DFT results

When a metal with a share of the trapped electrons at an O vacancy holding one H (charge -1; with two electrons trapped on metals) in a-GaZnO (Ga:Zn = 1:1) is calculated with r²SCAN ΔSCF (remark: not checked against measurements; a learned potential made the glass; without the cell's charged background, about 0.2 eV higher per unit of positive charge; most sites are probably less stable than at charge +1), the Ga 2p BE shift vs. the defect-free film's Ga mean (average of 8 Ga sites) is -0.64 eV, the lowest shift in Ga 2p core-electron binding energy (ΔCEBE) among 8 gallium sites, measured from the gallium mean in the defect-free film is -1.13 eV, the Ga 2p core-level shift (CLS) from the mean Ga 2p BE of the defect-free film, maximum across the 8 sites that are Ga is -0.34 eV, the Zn 2p BE shift vs. the defect-free film's Zn mean (average of 4 Zn sites) is -0.03 eV, the lowest shift in Zn 2p core-electron binding energy (ΔCEBE) among 4 zinc sites, measured from the zinc mean in the defect-free film is -0.48 eV and the Zn 2p core-level shift (CLS) from the mean Zn 2p BE of the defect-free film, maximum across the 4 sites that are Zn is 0.31 eV.

We ran RPBE//rev-vdW-DF2 on BN* → B* + N* on Ru/Si-terminated CsCl-type RuSi(110) (remark: the surface itself rearranges; only an estimate, as no saddle converged) and found that its E$_a$ from the adsorbed reactant is 1.55 eV.

We ran RPBE-D3//r²SCAN+rVV10 on AlCl3 adsorbed on hydroxylated MgO(111), with 13.1 bridging OH per nm² (molecular adsorption, coverage 1.09 nm⁻²) (remark: not checked against measurements; counts from the monomer, though the vapour can be largely dimers) and found that its ΔE$_{ads}$ (negative means binding) is -2.80 eV.

We ran ωB97M-V//PBE0-D3(BJ) on the gas-phase reaction CoF2 + NH3 → CoF(NH2) + HF (remark: not checked against measurements) and found that its heat of reaction at 298 K (ΔH, negative if exothermic) is 63.3 kJ mol⁻¹, its reaction Gibbs free energy at 298 K and 1 bar is 59 kJ mol⁻¹, its reaction Gibbs free energy at 500 K and 1 bar is 57 kJ mol⁻¹ and its reaction Gibbs free energy at 700 K and 1 bar is 54 kJ mol⁻¹.

When a fluorine atom occupying an oxygen lattice site in theta-alumina (charge 0, spin 1/2, on the O site with 3 Al at a mean 1.79 Å, about Cs symmetry, nucleus: F with 3 Al at 1.81 to 1.98 Å, part of the defect, 1.97 Å from the atom with the most spin) is calculated with r²SCAN on HSE06 geometries (remark: this charge is never the stable one), the integrated spin magnetization in the atom's Voronoi volume is 0.107 electrons.

We ran transition-state theory on HSE06-D3(BJ)//r²SCAN+rVV10 on the reaction SiH4(g) → SiH3* + H* (dissociative adsorption; SiH3 goes to the Si rest atom and H to the Si adatom) at an adatom and the nearest rest atom (bare Si and bare Si) on clean Si(111)-(2×2) adatom reconstruction (1.54 nm² surface cell) (remark: r2SCAN+rVV10 missed its lab check on barriers) and found that its decadic logarithm of the rate per available site in 1/s, from the gas phase over the barrier, at 1 Torr and 400 °C is 0.6, its decadic logarithm of the rate per available site in 1/s, from the gas phase over the barrier, at 1 Torr and 600 °C is 1.3, its decadic logarithm of the rate per available site in 1/s, from the gas phase over the barrier, at 1 Torr and 800 °C is 1.8, its decadic logarithm of the rate per available site in 1/s, from the gas phase over the barrier, at 1 Torr and 1000 °C is 2.2, its lg(k/s⁻¹), adsorbed state → TS, at 400 °C is 6.1 and its lg(k/s⁻¹), adsorbed state → TS, at 600 °C is 7.3.

When the gas-phase reaction SiCl(CH3)3 → C2H6 + SiClCH3 is calculated with ωB97M-V//PBE0-D3(BJ) (remark: not checked against measurements), the ΔH$_{rxn}$ at 298 K is 245.0 kJ mol⁻¹.

When the O-site N dopant in a-InGaZnO$_4$ (charge +1, as N bonded to an O, with O bonded to Zn at 2.10 Å, In at 2.12 Å, and N bonded to Ga at 1.92 Å, Zn at 1.99 Å, In at 2.17 Å) is calculated with DFT (r2SCAN) (remark: a learned potential made the glass), the O-N bond length is 1.494 Å, the wavenumber of the highest harmonic normal mode of the defect in a frozen host is 848 cm⁻¹, the net atomic charge of that O from Bader analysis is -0.89 e and the net atomic charge of that N from Bader analysis is -0.89 e.